Simulation summary

Q: What does PBE give for NiAs₂ [C2/c]?
A: The lowest Γ-point phonon frequency excluding acoustic modes (imaginary reported as negative) is 85.25 cm-1.

Q: What does PET-MAD-S 1.6 (machine-learned potential) give for IrAsS [Pmn21]?
A: The lowest Γ-point phonon frequency excluding acoustic modes (imaginary reported as negative) is 112.5 cm-1.

Task: estimate the PBEsol result for Li₂Ag₃ [I4/mmm].
Answer: lowest Γ-point phonon frequency excluding acoustic modes (imaginary reported as negative) 78.73 cm-1

Task: estimate the LDA result for AlB2 [P6/mmm] (+2.25% biaxial strain in the (10-10) plane).
Answer: lowest Γ-point phonon frequency excluding acoustic modes (imaginary reported as negative) 253.2 cm-1

Q: What does PET-OMat-S (machine-learned potential) give for BaAg₂Al [R-3m]?
A: The lowest Γ-point phonon frequency excluding acoustic modes (imaginary reported as negative) is 55.23 cm-1.

Q: What does SevenNet-l3i5 (machine-learned potential) give for NiAgAl3 [P3m1]?
A: The lowest Γ-point phonon frequency excluding acoustic modes (imaginary reported as negative) is 111.6 cm-1.

Task: estimate the PBEsol result for InGaAsSb [Pmm2].
Answer: lowest Γ-point phonon frequency excluding acoustic modes (imaginary reported as negative) 46.80 cm-1

Task: estimate the PET-OMat-S (machine-learned potential) result for LiMgPdSn [F-43m].
Answer: lowest Γ-point phonon frequency excluding acoustic modes (imaginary reported as negative) 122.3 cm-1

Q: What does MACE-MPA-0 (machine-learned potential) give for TiTaAl₂ [C2/m]?
A: The lowest Γ-point phonon frequency excluding acoustic modes (imaginary reported as negative) is 80.92 cm-1.

Task: estimate the MACE-MPA-0 (machine-learned potential) result for Pd₃Pt₃GeSi₂ [P-6].
Answer: lowest Γ-point phonon frequency excluding acoustic modes (imaginary reported as negative) 52.49 cm-1

Q: What does MACE-MPA-0 (machine-learned potential) give for Sr₂ZrRuO₆ [I4/m]?
A: The lowest Γ-point phonon frequency excluding acoustic modes (imaginary reported as negative) is -44.31 cm-1.

Q: What does PBE give for MoAg [Cmmm] (+1% equibiaxial strain in (100))?
A: The lowest Γ-point phonon frequency excluding acoustic modes (imaginary reported as negative) is 72.50 cm-1.